DFT results

Compound & Space group & Functional & Remark & ΔHf [eV atom⁻¹] & expt. \\
\hline
Zr2Si3C4Ge & R3m & r²SCAN & doubtful: it includes the strain energy of another functional's geometry & -0.11 & - \\
BiO2 & Fm-3m & GGA-PBEsol & - & -0.92 & - \\
Mg2ZnSn2 & P2/c & r²SCAN & - & 0.06 & - \\
HfZrTiSe6 & P3m1 & r²SCAN & doubtful: it includes the strain energy of another functional's geometry & -1.44 & - \\
BeZnS2 & P-6m2 & GGA-PBEsol & - & -0.64 & - \\
cubic PtBi2 & - & SevenNet-l3i5 (machine-learned potential) & - & -0.25 & - \\
TiBiFe2O6 & C2/m & r²SCAN & not the ground state; doubtful: it includes the strain energy of another functional's geometry & -1.54 & - \\
Tl2CdTiTe4 & I-42m & GGA-PBE & - & -0.44 & - \\
CuBe4As3 & P-6m2 & GGA-PBEsol & - & 0.36 & - \\
NaReO4 & I41/amd & MACE-MPA-0 (machine-learned potential) & - & -1.95 & NaReO4 (I41/a): formation enthalpy -249.4 kcal/mol (298 K) \\
Al3B5As8 & Pm & r²SCAN & - & 0.06 & - \\
Be3VO4 & Pm-3m & revPBE & - & -1.66 & - \\
TiNbRu4IrAl3 & Amm2 & PET-OMat-S (machine-learned potential) & - & -0.70 & - \\
InGaO3 & R-3c & GGA-PBEsol & - & -1.68 & - \\
CoAl2 & Cmmm & SevenNet-l3i5 (machine-learned potential) & - & -0.40 & - \\
Li6CSe & P-6m2 & PET-MAD-S 1.6 (machine-learned potential) & - & -0.31 & - \\
Sn9Ge3O16 & C222 & WC & doubtful: it includes the strain energy of another functional's geometry & -1.43 & - \\
HfZrO4 & P21 & GGA-PBE & doubtful: it includes the strain energy of another functional's geometry & -3.52 & - \\
Mg2ZrTiO6 & Fm-3m & vdW-DF & - & -2.77 & - \\
Cs2PtAuO6 & Fm-3m & revPBE & doubtful: it includes the strain energy of another functional's geometry & -0.10 & - \\
AlB2As3 & R32 & GGA-PBE & - & 0.38 & - \\
PbSn & Pm-3m & MACE-MPA-0 (machine-learned potential) & - & 0.06 & - \\
LaPdBiSb & P4/nmm & MACE-MPA-0 (machine-learned potential) & - & -0.87 & - \\
Cd2CoReO6 & P21/c & PBE+U & - & -1.59 & - \\